First-principles data

- unsupported 6-cation-layer (001) slab cleaved from ferroelectric o-ZrO₂ (Pca21), polar along c, 1×2 in-plane supercell, 2 ion pairs adsorbed (OH⁻ on the positive side, H⁺ on the negative side), 2 substitutional lutetium on zirconium sites and 1 oxygen vacancy per 53 Å² supercell, dopants in the cation plane nearest the positive polar surface: one-shot HSE06 on r²SCAN+rVV10 orbitals and geometries (remark: the same calculation in r2SCAN+rVV10 missed its lab check; the doped film is only metastable with the dopants in the middle; includes a rearrangement of a face with the dopants in the middle) segregation energy of lutetium relative to the middle of the film, negative if favourable 0.043 eV per Lu